a single Pb adatom on Pt(100); RPBE (remark: the same calculation in r2SCAN+rVV10 missed its lab check on metal adatoms); energy of adsorption from the free atom (negative for stable adsorption): -4.661 eV
IrO<sub>2</sub>/o-Hf<sub>0.5</sub>Zr<sub>0.5</sub>O<sub>2</sub>/IrO<sub>2</sub> stack in short circuit ((001)-oriented Pca2_1 film, O-terminated (100) electrodes), 8 cation planes thick, ordered alloy, rutile IrO2 strained to fit the film, abrupt single-domain model, polarization counted from cubic fluorite, with 1/2 O added and 1/2 H added for each outermost cation at its top interface, at the top electrode; PBEsol with a finer k-mesh on r²SCAN+rVV10 geometries (remark: the same calculation in r2SCAN+rVV10 missed its lab check; sensitive to spin; includes any change in the interface's bonding); Φ<sub>n</sub>(P away from electrode) − Φ<sub>n</sub>(P toward electrode): 0.08 eV
C<sub>2</sub>SiTi<sub>3</sub> (P6<sub>3</sub>/mmc, #194), vacancy-mediated migration of Pd, on Si's site, paired with a vacancy of Si; r²SCAN; Bader charge on Pd at the saddle point: -1.22 e; m_Pd at the TS: 0 μB; saddle-point relaxation volume: 7.1 Å³; shortest Pd-Si interatomic distance at the saddle point: 2.67 angstrom; shortest Pd-Ti interatomic distance at the saddle point: 2.71 angstrom
amorphous In-Ga-Zn-O (In:Ga:Zn = 4:1:1), O atom (neighbours Ga at 1.88 Å (which has 4 O), Ga at 1.96 Å (4 O), Zn at 2.15 Å (3 O), In at 2.16 Å (5 O); 2.33 Å from the defect) at an O vacancy (charge 0; the missing O was bonded to 2 In, 1 Ga and 1 Zn; nearest metals Zn at 1.7 Å, Ga at 2.0 Å, In at 2.4 Å, In at 2.6 Å and Ga at 3.2 Å), 1 eV broadening, energy scale calibrated to ZnO's measured peak; LAK with a full core hole on r²SCAN geometries (remark: not checked against measurements; a learned potential made the glass); peak absorption cross section at the oxygen K edge (1st peak out of 3): 1.06 Mb; O K-edge XAS peak cross-section (peak 2 of 3): 0.91 Mb; O K-edge XANES intensity at the top of peak 3 of 3 (as a cross section): 0.33 Mb
slab of Pca2_1 Hf<sub>0.5</sub>Zr<sub>0.5</sub>O<sub>2</sub>(111) in contact on both sides with the (111) surface of short-circuited platinum electrodes, 6 cation planes thick, ordered alloy, fcc Pt strained to fit the film, abrupt single-domain model, polarization counted from cubic fluorite, with Ta in place of all the outermost cations and 1/2 O added for each outermost cation at its top interface, polarized toward the top interface; LDA on r²SCAN+rVV10 geometries (remark: not checked against measurements; an electrode reconstructed); electric field across the film thickness (negative when opposing the polarisation): -1.4 MV/cm
amorphous SiO2 with 4.1 Si-CH3 per nm², N atom (in a molecule with no bond to the surface; bonded to 2 C and Hf; one of 3 alike) of intact adsorbed HfCp(NMe2)3, coverage 0.69 per nm²; HSE06 ΔSCF on r²SCAN+rVV10 geometries (remark: not checked against measurements; one small patch, and a learned potential made the glass); N 1s core-level shift (CLS) vs. N bonded to 2 C and Hf in gas-phase CpHf(NMe2)3, averaged over 3 such atoms: -0.74 eV
aqueous-phase reaction SiF<sub>3</sub>-OSi(OH)<sub>3</sub> + H2O (+ CH3COOH) breaking the Si-O bond (cluster model of SiO<sub>2</sub>), 3 further explicit waters, etchant at 1 mol/L, associative path; ωB97M-V/SMD//B3LYP-D4 (remark: this method missed its lab check; a lower path may exist); gas-phase electronic contribution to ΔG‡ at 25 °C: 9.4 kJ mol⁻¹; ΔΔG‡_solv (continuum model, 25 °C): -46.9 kJ mol⁻¹; contribution of the zero-point energy change to the free energy of activation at 25 °C: 10.5 kJ mol⁻¹; ΔH<sub>therm</sub> contribution to ΔG‡(25 °C): -4.7 kJ mol⁻¹; entropic contribution (−TΔS‡) to the Gibbs free energy of activation at 25 °C: 65.6 kJ mol⁻¹
C in place of O with additional F near the interface of amorphous SiO<sub>2</sub> atop amorphous InGaZnO<sub>4</sub> in model 2, 1.9 Å into the amorphous InGaZnO4 from interface 1; TASK (remark: one site in one model; a metastable level in HSE06; includes a wider rearrangement of the stack; its depth differs with its charge; the same calculation in HSE06 missed its lab check); thermodynamic charge-state transition energy (+2/+1) measured from the valence band top of amorphous InGaZnO<sub>4</sub>: 1.23 eV
abstraction reaction W(CH<sub>3</sub>)<sub>6</sub> + NH<sub>2</sub> → W(CH<sub>2</sub>)(CH<sub>3</sub>)<sub>5</sub> + NH<sub>3</sub> in the gas phase; PW6B95-D3(BJ)//ωB97X-D3(BJ) (remark: the same calculation in ωB97M-V missed its lab check on activation energies); 298 K activation enthalpy for the doublet channel measured from the separated-reactant asymptote: 7.5 kJ mol⁻¹
amorphous In-Ga-Zn oxide (In:Ga:Zn = 2:1:3), O atom (bonded to 2 In, 1 Ga and 1 Zn; 3.31 Å from the defect) at an O vacancy (charge +2; the missing O was bonded to 1 Ga and 2 Zn; nearest metals Zn at 2.0 Å, Ga at 2.4 Å, Zn at 2.7 Å, Zn at 2.8 Å and Ga at 3.3 Å); HSE06 on r²SCAN geometries (remark: such values missed their lab check; a learned potential made the glass; includes a lasting rearrangement of the glass); ¹⁷O C_Q: 3.09 MHz
H adatom on Pd(111), the most weakly bound atom of an adsorbed layer of 10.1 H atoms/nm² (6 per cell), with the others left on the surface, most stable site; rev-vdW-DF2; ν<sub>min</sub>(H) (lowest of 3 modes, fixed host): 849 cm-1; H local vibrational mode (LVM) frequency, middle of three, host frozen: 857 cm-1; highest of the three H normal-mode frequencies in a rigid host: 1014 cm-1
GaSb (F-43m), recoiling Ga atom, bonded to 4 Sb, 144-atom cell at 0 K, kicked about 3° off [-1-1-1], 68° from pointing at a bonded neighbour, on a line that passes 2.3 Å from the Sb atom 4.5 Å ahead; r²SCAN molecular dynamics; maximum PKA displacement at a recoil energy of 5.76 eV: 3.60 angstrom; maximum PKA displacement at a recoil energy of 6.31 eV: 5.44 angstrom; maximum PKA displacement at a recoil energy of 6.91 eV: 5.38 angstrom
amorphous Ru<sub>46</sub>W<sub>28</sub>N<sub>26</sub> with one W atom replaced by In, mean over sites; RPBE on r²SCAN geometries (remark: not checked against measurements; a learned potential made the glass; only 1 site gave a value; sites were chosen for an easy hop of the host's atom); attractive interaction energy with a neighbouring W vacancy (negative if repulsive): -0.46 eV; Q − Q<sub>self</sub> for the vacancy hop, with W as the self-diffusing atom (barrier difference less binding): 0.38 eV
gaseous Se(NH2)(OtBu), name: amido(tert-butoxo)selenium; ωB97M-V//ωB97X-D3(BJ) (remark: not checked against measurements); vertical ionization energy: 8.45 eV; ionization energy (adiabatic): 7.81 eV; adiabatic electron affinity (AEA): 0.24 eV
the gas-phase dissociation VCl3(NHtBu) → VCl3 + NHtBu; PBE0-D3(BJ)//ωB97X-D3(BJ) (remark: not checked against measurements); bond dissociation energy (BDE) at 0 K: 2.87 eV
A-type La<sub>2</sub>O<sub>3</sub>, Si<sub>La</sub>-V<sub>O</sub>, charge 0, spin 1/2, on the O site with 4 La at a mean 2.39 Å, about Cs symmetry, nucleus: La with 6 O at 2.38 to 2.76 Å, with the most spin, mean of 2 alike; DD-PBE0 on HSE06 geometries (remark: hardly checked against measurements for such a metal; this charge is never the stable one; the orbital term is left out, and may be large; the isotropic part lacks core polarization); ¹³⁹La isotropic hyperfine coupling constant: 118 MHz; anisotropic ¹³⁹La hyperfine coupling constant b (A∥ = a + 2b): 17.4 MHz
gaseous MgCl(OtBu), name: (tert-butoxo)chloromagnesium; binary-encounter-Bethe (BEB) theory on Hartree-Fock orbitals with an ωB97M-V threshold (remark: this method missed its lab check); maximum total electron ionization cross section σ<sub>max</sub>: 18.0 Å²
interstitial O at the interface between SiO<sub>2</sub> and Si<sub>0.5</sub>Ge<sub>0.5</sub>(001) strained to the Si lattice, 0.8 Å into the Si0.5Ge0.5 from interface 2, bonded to 2 Si at charge 0, bonded to 2 Si at charge -2; HSE (remark: one site in one model; the defect moves or rebonds away from this site; its depth differs with its charge); total spin magnetic moment (q = -1): 1 μB; shortest bond length of the O atom, to Si, charge state -1: 1.628 angstrom; IAO atomic charge of O for the defect in charge state -1: -0.90 e; largest atomic Hirshfeld spin population, on Ge, charge state -1: 0.45 μB
4H-SiC (P63mc), Sc on Si's site next to vanadium (V, which isn't a vacancy) on Si's site, 4H polytype, charge +1, spin 1/2, on the quasi-cubic site of Si and the quasi-cubic site of Si, about C1 symmetry, nucleus: Si with 4 C at 1.86 to 1.88 Å, 1.86 Å from the atom with the most spin; HSE (remark: the isotropic part lacks core polarization); ²⁹Si A-tensor principal component of least magnitude: 28.0 MHz; median-magnitude eigenvalue of A(²⁹Si): 29.7 MHz; ²⁹Si principal hyperfine coupling constant of largest magnitude: 31.3 MHz
adsorbate-free Ru(0001), O atom (bonded to C and Hf, and to Ru of the surface; one of 3 alike) of intact adsorbed Hf(OiPr)4, coverage 0.63 per nm²; r²SCAN on r²SCAN+rVV10 geometries; Bader atomic charge q(O) in the electronic ground state: -1.18 e; Q<sub>Bader</sub> of O (final state, incl. core-hole charge): -0.74 e; gain in QTAIM electron population of the adsorbate due to the core hole (exaggerates the charge transfer): 0.55; spread of initial-state O 1s binding-energy shifts over like sites (maximum minus minimum): 0.20 eV
vacant O site near the boundary between non-crystalline Al<sub>2</sub>O<sub>3</sub> and non-crystalline SiO<sub>2</sub>, 0.5 Å into the amorphous Al2O3 from interface 2; r²SCAN (remark: one site in one model; shallow levels aren't counted; includes a wider rearrangement of the stack; a lower structure may be missing); stable charge state at the VBM of amorphous Al<sub>2</sub>O<sub>3</sub>: 2 e; stable charge state at the CBM of amorphous Al<sub>2</sub>O<sub>3</sub>: 0.00 e
amorphous In-Ga-Zn-O (In:Ga:Zn = 1:1:2), O atom (bonded to 2 Ga and 1 Zn; 2.76 Å from the defect) at an O vacancy holding one H (charge +1; as H on metal; the missing O was bonded to 2 Ga and 1 Zn; nearest metals Ga at 1.7 Å, Zn at 2.1 Å, Ga at 2.4 Å, Zn at 3.5 Å and Zn at 3.6 Å); HSE06 on r²SCAN geometries (remark: such values missed their lab check; a learned potential made the glass); ¹⁷O C_Q: 5.49 MHz
product complex of the gas-phase ligand exchange SiH2(CH2CH3)(N(CH3)2) + Zn(C2H5)2 → SiH(CH2CH3)2(N(CH3)2) + ZnH(C2H5), singlet; ωB97M-V//ωB97X-D3(BJ) (remark: not checked against measurements); enthalpy relative to the separated reactants at 298 K: -75.3 kJ mol⁻¹
O vacancy close to the interface of polar 4H-SiC surfaces with nitrided SiO<sub>2</sub>, 5.6 Å into the amorphous SiO2 from interface 1, the Si face, (0001), of 4H-SiC against nitrided SiO2, total charge 0, reaction: Si-Si + HF → Si-F + H-Si; r²SCAN + transition-state theory with a kT/h prefactor (remark: one path at one site in one model; may include a change elsewhere in the stack; more than one step, with one saddle converged; not checked against measurements); log10 of the reverse-reaction rate per second with zero-point vibrational energy correction, 125 °C: -37.7; log10 of the reverse-reaction rate per second with zero-point vibrational energy correction, 400 °C: -16.8